First-principles data

| crystal | space group | system | theory | remark | change in the rigid work of separation per Nb atom (from the pure crystal's) [eV] | peak traction (in rigid separation, estimated at r2SCAN's peak opening) [GPa] | relative change in the peak traction (from the pure crystal's, estimated at r2SCAN's peak opening) [%] |
|---|---|---|---|---|---|---|---|
| ruthenium metal | P63/mmc, no. 194 | decohesion at a (0001) layer of niobium atoms substituting for ruthenium, 3.95 Nb per nm² or 1 per 4 primitive cells of the plane, neutral cell, cut between atomic planes 2.13 Å apart | PBEsol on rescaled r2SCAN geometries | not checked against measurements | -0.20 | 40.5 | -3.7 |